Formula, Symmetry, System, Theory, Remark, ΔE relative to the Amm2 ordered structure (100% unlike pairs) [meV per atom]
Bi1 O6 Pb1 Sr1 Ta1, Amm2, Amm2 order with 0% unlike pairs, HSE, doubtful: it includes the strain energy of another functional's geometry, -5.344